{"formula": "ScBi₂S₄Cl", "sg": "C2/m, No. 12", "case": "(010) face, 7.8 Å thin film", "xc": "vdW-DF-cx", "electron affinity [eV]": 4.5}
{"formula": "CsRbBr₂F₂", "sg": "I4mm, No. 107", "case": "(110) face, 11.8 Å thin film", "xc": "hybrid DFT (HSE06)", "electron affinity [eV]": 2.7}
{"formula": "Sr2ScBiO6", "sg": "R-3", "case": "(11-20) surface, 8.7 Å film", "xc": "HSEsol", "electron affinity [eV]": 4.2}
{"formula": "RbSb₂Se₄", "sg": "P-1, No. 2", "case": "(001) face, 9.3 Å thin film", "xc": "optPBE-vdW", "electron affinity [eV]": 3.5}